Relaxed structures from a DFT study of SiH2(NEt2)2 adsorbed on bare rutile SnO2(110)

They can include metastable forms and reference structures, such as a clean host or a free molecule. Learned potentials proposed many of the starting structures, and made any amorphous part.

A slab (C8H22N2O128SiSn64), relaxed in r2SCAN+rVV10 with the first 96 atoms held:
225
Lattice="14.4465 0 0 -6.2327 11.8843 0 0 0 37" pbc="T T F"
O 7.221 0 5
O 10.054 1.485 5
O 12.886 2.971 5
O 1.272 4.456 5
O 4.105 5.942 5
O 6.937 7.428 5
O 9.77 8.913 5
O -1.844 10.399 5
Sn 8.637 0.743 6.164
Sn 11.47 2.228 6.164
Sn -0.144 3.714 6.164
Sn 2.689 5.199 6.164
Sn 5.521 6.685 6.164
Sn 8.354 8.17 6.164
Sn -3.26 9.656 6.164
Sn -0.428 11.141 6.164
O 12.449 0.361 6.285
O 4.825 1.125 6.286
O 0.835 1.846 6.285
O 7.658 2.61 6.286
O 3.668 3.332 6.285
O 10.491 4.096 6.286
O 6.5 4.817 6.285
O -1.123 5.581 6.286
O 9.333 6.303 6.285
O 1.709 7.067 6.286
O -2.281 7.788 6.285
O 4.542 8.552 6.286
O 0.552 9.274 6.285
O 7.374 10.038 6.286
O 3.384 10.759 6.285
O -4.24 11.523 6.286
Sn 14.444 0 6.57
Sn 2.83 1.486 6.57
Sn 5.663 2.971 6.57
Sn 8.495 4.457 6.57
Sn 11.328 5.942 6.57
Sn -0.286 7.428 6.57
Sn 2.546 8.913 6.57
Sn 5.379 10.399 6.57
O 7.221 0 7.616
O 10.054 1.485 7.616
O 12.886 2.971 7.616
O 1.272 4.456 7.616
O 4.105 5.942 7.616
O 6.938 7.427 7.616
O 9.77 8.913 7.616
O -1.844 10.398 7.616
O 14.444 0.001 8.556
O 2.83 1.486 8.556
O 5.663 2.971 8.556
O 8.495 4.457 8.556
O 11.328 5.943 8.556
O -0.286 7.428 8.556
O 2.546 8.914 8.556
O 5.379 10.399 8.556
Sn 7.221 0 9.634
Sn 10.053 1.486 9.634
Sn 12.886 2.971 9.634
Sn 1.272 4.457 9.634
Sn 4.105 5.942 9.634
Sn 6.937 7.428 9.634
Sn 9.77 8.914 9.634
Sn -1.844 10.399 9.634
O 5.194 0.421 9.744
O 12.08 1.065 9.745
O 8.027 1.907 9.744
O 0.466 2.55 9.745
O 10.859 3.393 9.744
O 3.299 4.036 9.745
O -0.755 4.878 9.744
O 6.131 5.521 9.745
O 2.078 6.364 9.744
O 8.964 7.007 9.745
O 4.91 7.849 9.744
O -2.65 8.492 9.745
O 7.743 9.335 9.744
O 0.182 9.978 9.745
O -3.871 10.82 9.744
O 3.015 11.463 9.745
Sn 1.414 0.743 9.898
Sn 4.247 2.229 9.898
Sn 7.079 3.714 9.898
Sn 9.912 5.2 9.898
Sn -1.702 6.685 9.898
Sn 1.13 8.171 9.898
Sn 3.963 9.656 9.898
Sn 6.795 11.142 9.898
O 14.444 0 11.166
O 2.83 1.486 11.166
O 5.663 2.971 11.166
O 8.495 4.457 11.166
O 11.328 5.942 11.166
O -0.286 7.428 11.166
O 2.546 8.913 11.166
O 5.379 10.399 11.166
O 7.231 0.005 11.719
O 10.057 1.487 11.732
O 12.875 2.965 11.725
O 1.268 4.456 11.717
O 4.104 5.942 11.718
O 6.937 7.428 11.718
O 9.77 8.913 11.718
O -1.843 10.399 11.715
Sn 8.643 0.747 13.012
Sn 11.466 2.226 13.026
Sn -0.149 3.711 12.984
Sn 2.687 5.199 12.982
Sn 5.52 6.684 12.984
Sn 8.354 8.17 12.984
Sn -3.26 9.656 12.982
Sn -0.424 11.143 12.977
O 4.855 1.066 13.14
O 0.807 1.905 13.143
O 7.684 2.554 13.149
O 3.633 3.393 13.136
O 6.466 4.88 13.136
O -1.091 5.525 13.141
O 9.301 6.366 13.137
O 1.74 7.005 13.138
O -2.312 7.852 13.137
O 4.572 8.488 13.133
O 0.52 9.332 13.141
O 7.408 9.975 13.134
O -4.205 11.462 13.135
O 12.421 0.415 13.155
Sn 2.831 1.486 13.25
Sn 5.659 2.973 13.248
O 10.521 4.042 13.153
Sn 8.494 4.457 13.245
Sn -3.117 5.945 13.246
Sn -0.285 7.428 13.249
Sn 2.546 8.911 13.249
Sn 5.379 10.396 13.244
O 3.354 10.814 13.151
Sn -6.232 11.883 13.244
O -1.542 2.984 14.335
O 1.278 4.46 14.322
O 4.106 5.943 14.331
O 6.937 7.429 14.331
O 9.769 8.913 14.33
O -1.848 10.397 14.322
O 0.971 11.874 14.321
O 10.045 1.487 14.36
O 2.835 1.484 15.272
O 5.633 2.999 15.267
O 8.473 4.494 15.261
O -3.121 5.981 15.265
O -0.283 7.428 15.271
O 2.554 8.88 15.27
O 5.4 10.346 15.26
O -6.202 11.854 15.262
Sn -1.55 2.97 16.333
Sn 1.282 4.461 16.303
Sn 4.111 5.945 16.313
Sn 6.939 7.429 16.311
Sn 9.768 8.91 16.311
Sn -1.851 10.394 16.302
Sn 0.976 11.876 16.31
Sn 10.046 1.487 16.382
O 12.071 1.111 16.468
O 8.011 1.845 16.508
O 10.907 3.361 16.507
O 2.957 11.493 16.522
O 5.209 0.354 16.591
O 0.46 2.616 16.589
O 3.274 4.1 16.618
O -0.703 4.831 16.597
O 6.105 5.582 16.622
O 2.118 6.307 16.613
O 8.932 7.064 16.62
O 4.946 7.792 16.629
O -2.684 8.55 16.613
O 7.774 9.275 16.624
O 0.139 10.025 16.587
O -3.844 10.755 16.618
Sn 1.417 0.746 16.711
Sn 4.247 2.227 16.722
Sn 7.08 3.705 16.693
Sn 9.925 5.193 16.683
Sn -1.694 6.685 16.715
Sn 1.132 8.17 16.716
Sn 3.958 9.666 16.698
Sn 6.795 11.152 16.676
O 14.422 0.029 17.878
O 2.83 1.482 17.895
O 5.681 2.954 17.89
O 8.524 4.42 17.867
O 11.333 5.927 17.885
O -0.285 7.434 17.895
O 2.548 8.927 17.892
O 5.359 10.461 17.87
H 10.003 1.516 18.3
H 12.714 2.904 18.61
H 7.117 0.601 18.82
H 1.543 10.798 19.01
H 12.254 1.245 19.058
C 12.431 2.232 19.487
C 0.988 11.613 19.486
H -0.024 11.262 19.701
Si 9.729 1.972 19.787
H 8.529 2.808 19.807
H 0.015 1.691 19.85
H 11.887 4.723 19.908
N 11.224 2.751 20.074
H 9.436 4.925 20.142
H 4.943 11.481 20.128
H 3.595 10.395 20.23
C -0.795 2.184 20.389
N 9.343 0.524 20.57
H -0.467 3.177 20.693
C 11.372 4.098 20.65
C 4.037 11.279 20.704
C 7.926 0.194 20.761
C 10.065 4.768 21.019
H 7.404 1.063 21.168
H 13.425 1.601 21.284
H 12.014 4.026 21.535
H 10.286 5.742 21.457
H 1.634 11.29 21.517
H 9.504 4.191 21.76
H 5.07 10.142 22.217
C 4.392 10.995 22.155
H 4.882 11.861 22.605
H 3.506 10.763 22.748

A slab (C8H22N2O128SiSn64), relaxed in r2SCAN+rVV10 with the first 96 atoms held:
225
Lattice="14.4465 0 0 -6.2327 11.8843 0 0 0 37" pbc="T T F"
O 7.221 0 5
O 10.054 1.485 5
O 12.886 2.971 5
O 1.272 4.456 5
O 4.105 5.942 5
O 6.937 7.428 5
O 9.77 8.913 5
O -1.844 10.399 5
Sn 8.637 0.743 6.164
Sn 11.47 2.228 6.164
Sn -0.144 3.714 6.164
Sn 2.689 5.199 6.164
Sn 5.521 6.685 6.164
Sn 8.354 8.17 6.164
Sn -3.26 9.656 6.164
Sn -0.428 11.141 6.164
O 12.449 0.361 6.285
O 4.825 1.125 6.286
O 0.835 1.846 6.285
O 7.658 2.61 6.286
O 3.668 3.332 6.285
O 10.491 4.096 6.286
O 6.5 4.817 6.285
O -1.123 5.581 6.286
O 9.333 6.303 6.285
O 1.709 7.067 6.286
O -2.281 7.788 6.285
O 4.542 8.552 6.286
O 0.552 9.274 6.285
O 7.374 10.038 6.286
O 3.384 10.759 6.285
O -4.24 11.523 6.286
Sn 14.444 0 6.57
Sn 2.83 1.486 6.57
Sn 5.663 2.971 6.57
Sn 8.495 4.457 6.57
Sn 11.328 5.942 6.57
Sn -0.286 7.428 6.57
Sn 2.546 8.913 6.57
Sn 5.379 10.399 6.57
O 7.221 0 7.616
O 10.054 1.485 7.616
O 12.886 2.971 7.616
O 1.272 4.456 7.616
O 4.105 5.942 7.616
O 6.938 7.427 7.616
O 9.77 8.913 7.616
O -1.844 10.398 7.616
O 14.444 0.001 8.556
O 2.83 1.486 8.556
O 5.663 2.971 8.556
O 8.495 4.457 8.556
O 11.328 5.943 8.556
O -0.286 7.428 8.556
O 2.546 8.914 8.556
O 5.379 10.399 8.556
Sn 7.221 0 9.634
Sn 10.053 1.486 9.634
Sn 12.886 2.971 9.634
Sn 1.272 4.457 9.634
Sn 4.105 5.942 9.634
Sn 6.937 7.428 9.634
Sn 9.77 8.914 9.634
Sn -1.844 10.399 9.634
O 5.194 0.421 9.744
O 12.08 1.065 9.745
O 8.027 1.907 9.744
O 0.466 2.55 9.745
O 10.859 3.393 9.744
O 3.299 4.036 9.745
O -0.755 4.878 9.744
O 6.131 5.521 9.745
O 2.078 6.364 9.744
O 8.964 7.007 9.745
O 4.91 7.849 9.744
O -2.65 8.492 9.745
O 7.743 9.335 9.744
O 0.182 9.978 9.745
O -3.871 10.82 9.744
O 3.015 11.463 9.745
Sn 1.414 0.743 9.898
Sn 4.247 2.229 9.898
Sn 7.079 3.714 9.898
Sn 9.912 5.2 9.898
Sn -1.702 6.685 9.898
Sn 1.13 8.171 9.898
Sn 3.963 9.656 9.898
Sn 6.795 11.142 9.898
O 14.444 0 11.166
O 2.83 1.486 11.166
O 5.663 2.971 11.166
O 8.495 4.457 11.166
O 11.328 5.942 11.166
O -0.286 7.428 11.166
O 2.546 8.913 11.166
O 5.379 10.399 11.166
O 7.249 0.016 11.74
O 12.859 2.96 11.73
O 1.266 4.456 11.713
O 4.1 5.941 11.714
O 6.937 7.429 11.714
O -4.673 8.916 11.713
O -1.834 10.404 11.714
O 10.045 1.483 11.754
Sn 11.444 2.216 13.05
Sn -0.157 3.708 12.969
Sn 2.681 5.196 12.98
Sn 5.518 6.684 12.977
Sn 8.356 8.173 12.978
Sn -3.253 9.66 12.974
Sn -0.41 11.151 12.982
O 12.422 0.417 13.149
Sn 8.658 0.754 13.08
O 4.854 1.067 13.141
O 0.803 1.907 13.135
O 3.63 3.392 13.131
O 6.465 4.88 13.131
O -1.093 5.522 13.141
O 9.304 6.37 13.13
O 1.737 7.002 13.136
O -2.31 7.85 13.138
O 4.572 8.488 13.133
O 0.521 9.331 13.144
O 7.412 9.977 13.131
O -4.206 11.464 13.136
Sn -0.001 0.001 13.24
Sn 2.829 1.486 13.246
O 7.687 2.558 13.164
Sn 5.66 2.972 13.237
O 10.52 4.043 13.155
Sn 8.496 4.46 13.239
Sn -3.118 5.944 13.245
Sn 2.545 8.91 13.242
Sn 5.38 10.399 13.237
O 3.355 10.812 13.162
Sn -0.287 7.427 13.253
O -1.549 2.978 14.332
O 1.263 4.454 14.322
O 4.098 5.938 14.318
O 6.937 7.426 14.317
O -4.668 8.913 14.317
O -1.841 10.397 14.312
O 0.972 11.876 14.359
O 10.07 1.492 14.451
O 5.628 2.996 15.25
O 8.482 4.508 15.25
O 5.405 10.368 15.244
O 0.011 0.002 15.257
O 2.818 1.493 15.266
O -3.114 5.959 15.266
O -0.287 7.419 15.278
O 2.546 8.871 15.26
Sn 12.886 2.973 16.306
Sn 1.265 4.456 16.303
Sn 4.095 5.936 16.297
Sn 6.934 7.429 16.297
Sn -4.668 8.912 16.297
Sn -1.842 10.399 16.291
Sn 7.225 0.002 16.358
O 8.04 1.882 16.527
O 2.995 11.49 16.528
O 5.206 0.36 16.581
O 12.09 1.124 16.618
Sn 10.056 1.479 16.566
O 0.434 2.61 16.617
O 10.912 3.359 16.618
Sn 7.064 3.724 16.647
O 3.257 4.093 16.601
O -0.723 4.82 16.615
O 6.089 5.585 16.588
O 2.104 6.302 16.615
O 8.933 7.073 16.597
O 4.933 7.778 16.583
O -2.678 8.552 16.606
O 7.786 9.269 16.573
O 0.137 10.025 16.594
O -3.835 10.759 16.587
Sn 1.417 0.74 16.715
Sn 4.237 2.223 16.703
Sn 9.914 5.213 16.68
Sn -1.702 6.686 16.729
Sn 1.124 8.173 16.72
Sn 3.96 9.643 16.654
Sn 6.812 11.129 16.668
O 8.454 4.505 17.84
O 5.421 10.311 17.826
O 2.829 1.485 17.89
O 5.66 2.981 17.856
O 11.311 5.951 17.889
O -0.283 7.424 17.904
O 2.548 8.94 17.879
O 8.228 11.841 17.872
H 7.465 0.197 18.362
H 12.517 0.9 18.995
N 9.771 1.404 19.038
H 9.589 3.503 19.065
H 4.183 11.281 19.174
H 11.222 2.904 19.337
Si 8.003 1.16 19.42
H 7.374 2.48 19.429
C 10.173 2.752 19.593
H -0.439 10.486 19.625
C 10.55 0.313 19.742
H 2.07 10.389 19.848
C 12.031 0.579 19.913
H 6.277 11.527 20.198
H 0.17 8.963 20.267
C 0.063 10.027 20.481
H 10.1 0.168 20.728
H 12.242 1.317 20.688
C 1.43 10.665 20.69
N 7.613 0.248 20.787
C 9.975 2.924 21.091
H 8.919 2.887 21.37
H 10.34 3.916 21.365
H -0.586 10.14 21.35
H 1.915 10.254 21.582
H 10.513 2.19 21.689
H 6.814 1.887 21.783
H 5.93 0.401 22.036
C 6.941 0.815 21.954
H 8.706 1.007 23.196
C 7.701 0.586 23.253
H 1.557 11.408 23.483
H 7.176 1.06 24.084

A slab (C8H22N2O128SiSn64), relaxed in r2SCAN+rVV10 with the first 96 atoms held:
225
Lattice="14.4465 0 0 -6.2327 11.8843 0 0 0 37" pbc="T T F"
O 7.221 0 5
O 10.054 1.485 5
O 12.886 2.971 5
O 1.272 4.456 5
O 4.105 5.942 5
O 6.937 7.428 5
O 9.77 8.913 5
O -1.844 10.399 5
Sn 8.637 0.743 6.164
Sn 11.47 2.228 6.164
Sn -0.144 3.714 6.164
Sn 2.689 5.199 6.164
Sn 5.521 6.685 6.164
Sn 8.354 8.17 6.164
Sn -3.26 9.656 6.164
Sn -0.428 11.141 6.164
O 12.449 0.361 6.285
O 4.825 1.125 6.286
O 0.835 1.846 6.285
O 7.658 2.61 6.286
O 3.668 3.332 6.285
O 10.491 4.096 6.286
O 6.5 4.817 6.285
O -1.123 5.581 6.286
O 9.333 6.303 6.285
O 1.709 7.067 6.286
O -2.281 7.788 6.285
O 4.542 8.552 6.286
O 0.552 9.274 6.285
O 7.374 10.038 6.286
O 3.384 10.759 6.285
O -4.24 11.523 6.286
Sn 14.444 0 6.57
Sn 2.83 1.486 6.57
Sn 5.663 2.971 6.57
Sn 8.495 4.457 6.57
Sn 11.328 5.942 6.57
Sn -0.286 7.428 6.57
Sn 2.546 8.913 6.57
Sn 5.379 10.399 6.57
O 7.221 0 7.616
O 10.054 1.485 7.616
O 12.886 2.971 7.616
O 1.272 4.456 7.616
O 4.105 5.942 7.616
O 6.938 7.427 7.616
O 9.77 8.913 7.616
O -1.844 10.398 7.616
O 14.444 0.001 8.556
O 2.83 1.486 8.556
O 5.663 2.971 8.556
O 8.495 4.457 8.556
O 11.328 5.943 8.556
O -0.286 7.428 8.556
O 2.546 8.914 8.556
O 5.379 10.399 8.556
Sn 7.221 0 9.634
Sn 10.053 1.486 9.634
Sn 12.886 2.971 9.634
Sn 1.272 4.457 9.634
Sn 4.105 5.942 9.634
Sn 6.937 7.428 9.634
Sn 9.77 8.914 9.634
Sn -1.844 10.399 9.634
O 5.194 0.421 9.744
O 12.08 1.065 9.745
O 8.027 1.907 9.744
O 0.466 2.55 9.745
O 10.859 3.393 9.744
O 3.299 4.036 9.745
O -0.755 4.878 9.744
O 6.131 5.521 9.745
O 2.078 6.364 9.744
O 8.964 7.007 9.745
O 4.91 7.849 9.744
O -2.65 8.492 9.745
O 7.743 9.335 9.744
O 0.182 9.978 9.745
O -3.871 10.82 9.744
O 3.015 11.463 9.745
Sn 1.414 0.743 9.898
Sn 4.247 2.229 9.898
Sn 7.079 3.714 9.898
Sn 9.912 5.2 9.898
Sn -1.702 6.685 9.898
Sn 1.13 8.171 9.898
Sn 3.963 9.656 9.898
Sn 6.795 11.142 9.898
O 14.444 0 11.166
O 2.83 1.486 11.166
O 5.663 2.971 11.166
O 8.495 4.457 11.166
O 11.328 5.942 11.166
O -0.286 7.428 11.166
O 2.546 8.913 11.166
O 5.379 10.399 11.166
O 7.237 0.009 11.723
O 10.053 1.486 11.74
O 12.869 2.962 11.723
O 1.271 4.455 11.712
O 4.106 5.942 11.717
O 6.938 7.428 11.719
O 9.769 8.913 11.717
O -1.842 10.4 11.713
Sn 8.648 0.748 13.032
Sn 11.458 2.223 13.032
Sn -0.151 3.71 12.972
Sn 2.688 5.2 12.977
Sn 5.521 6.686 12.984
Sn 8.354 8.171 12.984
Sn -3.26 9.656 12.978
Sn -0.421 11.145 12.973
O 4.855 1.066 13.137
O 0.806 1.905 13.139
O 3.634 3.393 13.137
O 6.466 4.88 13.136
O -1.093 5.523 13.138
O 9.301 6.367 13.137
O 1.741 7.005 13.134
O -2.312 7.851 13.137
O 4.574 8.489 13.135
O 0.52 9.331 13.141
O 7.408 9.975 13.135
O -4.207 11.462 13.134
Sn -0.001 -0.001 13.245
O 12.421 0.416 13.156
Sn 2.831 1.485 13.244
O 7.687 2.555 13.155
Sn 5.661 2.972 13.245
O 10.519 4.042 13.156
Sn 8.494 4.459 13.248
Sn -3.118 5.944 13.248
Sn -0.286 7.427 13.249
Sn 2.546 8.911 13.248
Sn 5.38 10.397 13.248
O 3.355 10.814 13.155
O -1.543 2.982 14.323
O 1.274 4.464 14.31
O 4.106 5.944 14.329
O 6.938 7.428 14.332
O 9.769 8.912 14.329
O -1.85 10.397 14.313
O 0.969 11.877 14.324
O 10.053 1.484 14.395
O 2.833 1.479 15.262
O 5.638 2.996 15.264
O 8.473 4.495 15.266
O -3.123 5.979 15.268
O -0.284 7.421 15.27
O 2.556 8.876 15.267
O 5.399 10.363 15.265
O -6.209 11.856 15.263
Sn -1.545 2.978 16.31
Sn 1.281 4.465 16.288
Sn 4.11 5.947 16.31
Sn 6.939 7.428 16.314
Sn 9.767 8.908 16.31
Sn -1.854 10.393 16.291
Sn 0.972 11.876 16.311
Sn 10.051 1.485 16.44
O 12.094 1.133 16.547
O 8.008 1.84 16.541
O 0.463 2.614 16.543
O 10.915 3.365 16.514
O 2.953 11.489 16.527
O 5.201 0.356 16.57
O 3.271 4.101 16.6
O -0.703 4.829 16.59
O 6.103 5.581 16.625
O 2.117 6.307 16.614
O 8.932 7.062 16.625
O 4.946 7.793 16.625
O -2.687 8.549 16.612
O 7.775 9.274 16.622
O 0.132 10.023 16.565
O -3.844 10.755 16.609
Sn 1.417 0.742 16.704
Sn 4.239 2.227 16.7
Sn 7.08 3.702 16.692
Sn 9.923 5.191 16.697
Sn -1.698 6.683 16.718
Sn 1.129 8.172 16.713
Sn 3.956 9.665 16.7
Sn 6.798 11.154 16.692
O -0.01 0.024 17.884
O 2.825 1.492 17.885
O 5.659 2.962 17.88
O 8.521 4.409 17.874
O 11.339 5.919 17.891
O -0.286 7.435 17.893
O 2.537 8.936 17.888
O 5.362 10.448 17.874
H 10.022 1.486 18.372
H 12.376 3.392 18.649
H 1.411 11.156 18.746
H -0.401 2.675 18.846
H 6.362 0.564 18.914
C -1.314 2.999 19.348
C 0.639 11.603 19.389
H 12.544 0.94 19.497
H -0.097 10.815 19.566
H 6.867 2.566 19.728
H 4.089 11.563 19.902
Si 9.978 1.108 19.954
H 8.378 3.378 20.005
H -1.063 3.861 19.971
C 12.55 1.833 20.13
C 7.702 2.636 20.435
N 8.402 1.344 20.502
N 11.19 2.08 20.614
C 7.537 0.175 20.683
H 11.147 4.188 20.737
H 13.21 1.593 20.971
H 1.889 11.237 21.101
H 6.773 0.426 21.424
C 10.976 3.31 21.373
H 9.928 3.337 21.667
H 6.709 4.084 21.671
C 7.182 3.107 21.786
H 6.431 2.429 22.193
H -1.538 3.429 22.376
H 7.984 3.197 22.521
C 11.846 3.387 22.619
H 11.603 4.29 23.181
H 11.678 2.521 23.262

A slab (C8H22N2O128SiSn64), relaxed in r2SCAN+rVV10 with the first 96 atoms held:
225
Lattice="14.4465 0 0 -6.2327 11.8843 0 0 0 37" pbc="T T F"
O 7.221 0 5
O 10.054 1.485 5
O 12.886 2.971 5
O 1.272 4.456 5
O 4.105 5.942 5
O 6.937 7.428 5
O 9.77 8.913 5
O -1.844 10.399 5
Sn 8.637 0.743 6.164
Sn 11.47 2.228 6.164
Sn -0.144 3.714 6.164
Sn 2.689 5.199 6.164
Sn 5.521 6.685 6.164
Sn 8.354 8.17 6.164
Sn -3.26 9.656 6.164
Sn -0.428 11.141 6.164
O 12.449 0.361 6.285
O 4.825 1.125 6.286
O 0.835 1.846 6.285
O 7.658 2.61 6.286
O 3.668 3.332 6.285
O 10.491 4.096 6.286
O 6.5 4.817 6.285
O -1.123 5.581 6.286
O 9.333 6.303 6.285
O 1.709 7.067 6.286
O -2.281 7.788 6.285
O 4.542 8.552 6.286
O 0.552 9.274 6.285
O 7.374 10.038 6.286
O 3.384 10.759 6.285
O -4.24 11.523 6.286
Sn 14.444 0 6.57
Sn 2.83 1.486 6.57
Sn 5.663 2.971 6.57
Sn 8.495 4.457 6.57
Sn 11.328 5.942 6.57
Sn -0.286 7.428 6.57
Sn 2.546 8.913 6.57
Sn 5.379 10.399 6.57
O 7.221 0 7.616
O 10.054 1.485 7.616
O 12.886 2.971 7.616
O 1.272 4.456 7.616
O 4.105 5.942 7.616
O 6.938 7.427 7.616
O 9.77 8.913 7.616
O -1.844 10.398 7.616
O 14.444 0.001 8.556
O 2.83 1.486 8.556
O 5.663 2.971 8.556
O 8.495 4.457 8.556
O 11.328 5.943 8.556
O -0.286 7.428 8.556
O 2.546 8.914 8.556
O 5.379 10.399 8.556
Sn 7.221 0 9.634
Sn 10.053 1.486 9.634
Sn 12.886 2.971 9.634
Sn 1.272 4.457 9.634
Sn 4.105 5.942 9.634
Sn 6.937 7.428 9.634
Sn 9.77 8.914 9.634
Sn -1.844 10.399 9.634
O 5.194 0.421 9.744
O 12.08 1.065 9.745
O 8.027 1.907 9.744
O 0.466 2.55 9.745
O 10.859 3.393 9.744
O 3.299 4.036 9.745
O -0.755 4.878 9.744
O 6.131 5.521 9.745
O 2.078 6.364 9.744
O 8.964 7.007 9.745
O 4.91 7.849 9.744
O -2.65 8.492 9.745
O 7.743 9.335 9.744
O 0.182 9.978 9.745
O -3.871 10.82 9.744
O 3.015 11.463 9.745
Sn 1.414 0.743 9.898
Sn 4.247 2.229 9.898
Sn 7.079 3.714 9.898
Sn 9.912 5.2 9.898
Sn -1.702 6.685 9.898
Sn 1.13 8.171 9.898
Sn 3.963 9.656 9.898
Sn 6.795 11.142 9.898
O 14.444 0 11.166
O 2.83 1.486 11.166
O 5.663 2.971 11.166
O 8.495 4.457 11.166
O 11.328 5.942 11.166
O -0.286 7.428 11.166
O 2.546 8.913 11.166
O 5.379 10.399 11.166
O 7.217 0 11.714
O 10.053 1.486 11.717
O 12.886 2.972 11.718
O 1.273 4.459 11.718
O 4.108 5.945 11.718
O 6.947 7.436 11.727
O 9.765 8.913 11.734
O -1.856 10.395 11.721
Sn 8.635 0.744 12.979
Sn 11.469 2.23 12.984
Sn -0.143 3.716 12.983
Sn 2.69 5.201 12.982
Sn 5.527 6.689 12.987
Sn 8.356 8.174 13.028
Sn -3.268 9.652 13.014
Sn -0.434 11.139 12.979
O 12.415 0.424 13.134
O 4.856 1.068 13.142
O 0.804 1.912 13.133
O 7.688 2.548 13.136
O 3.636 3.395 13.138
O 10.522 4.033 13.136
O 6.467 4.875 13.139
O -1.089 5.52 13.136
O 1.743 7.006 13.138
O -2.308 7.845 13.149
O 4.57 8.495 13.142
O 0.521 9.333 13.141
O 3.348 10.821 13.133
Sn -0.003 0.004 13.243
Sn 2.83 1.488 13.249
Sn 5.662 2.972 13.248
Sn 8.493 4.456 13.246
Sn 11.329 5.942 13.246
O 9.302 6.359 13.151
Sn -0.284 7.427 13.249
Sn 2.545 8.914 13.248
O 7.402 9.984 13.156
Sn 5.375 10.401 13.242
O -4.21 11.469 13.152
O 7.225 0.002 14.317
O 10.054 1.486 14.327
O -1.559 2.972 14.33
O 1.272 4.456 14.331
O 4.099 5.941 14.326
O 6.919 7.415 14.342
O -1.831 10.408 14.325
O -4.67 8.912 14.365
O -0.02 0.05 15.259
O 2.821 1.518 15.27
O 5.658 2.975 15.269
O 8.496 4.426 15.262
O -3.099 5.909 15.262
O -0.261 7.403 15.269
O 2.544 8.913 15.27
O 5.346 10.428 15.258
Sn 7.226 0.005 16.296
Sn 10.054 1.491 16.308
Sn 12.886 2.973 16.31
Sn 1.267 4.455 16.313
Sn 4.095 5.941 16.307
Sn 6.928 7.425 16.342
Sn -1.834 10.407 16.315
Sn -4.674 8.912 16.387
O 8.916 7.04 16.525
O -2.644 8.555 16.524
O 7.747 9.287 16.477
O -3.818 10.787 16.539
O 5.237 0.375 16.575
O 12.049 1.127 16.615
O 8.059 1.849 16.604
O 0.432 2.608 16.629
O 10.892 3.335 16.613
O 3.259 4.094 16.616
O -0.726 4.819 16.621
O 6.079 5.568 16.603
O 2.102 6.301 16.619
O 4.92 7.785 16.602
O 0.168 10.046 16.581
O 2.986 11.529 16.611
Sn 1.419 0.734 16.701
Sn 4.245 2.23 16.714
Sn 7.072 3.713 16.712
Sn 9.902 5.205 16.688
Sn -1.705 6.695 16.7
Sn 1.129 8.174 16.72
Sn 3.957 9.657 16.707
Sn 6.793 11.137 16.671
O 2.835 1.466 17.892
O 5.663 2.962 17.892
O 8.496 4.455 17.875
O 11.302 5.978 17.871
O -0.304 7.452 17.89
O 2.546 8.92 17.893
O 5.392 10.389 17.871
O 8.225 11.829 17.869
H 9.769 8.87 18.337
H 7.154 7.44 18.747
H -1.641 9.752 18.754
H 7.399 9.187 18.974
H -2.191 11.482 18.961
C -1.677 10.63 19.419
C 7.286 8.257 19.529
H -0.639 10.913 19.611
H 5.182 8.6 19.67
Si -4.412 8.567 19.854
H -3.353 7.55 19.953
H 2.077 0.146 20.104
H -5.585 11.043 20.065
H 8.964 5.286 20.17
H 7.235 5.513 20.331
N 8.482 8.022 20.301
C 6 8.316 20.333
N -3.826 9.999 20.531
C -4.659 11.204 20.621
C -2.39 10.208 20.704
H 5.76 7.364 20.805
C 8.184 5.599 20.864
H 6.084 9.081 21.107
H -1.935 9.291 21.086
C 8.427 7.01 21.368
H -2.248 10.977 21.468
H 8.158 4.901 21.703
H 9.38 7.052 21.905
H 0.66 0.604 22.093
H 7.663 7.307 22.093
C -4.973 11.577 22.062
H -5.533 10.777 22.549
H -4.065 11.756 22.64
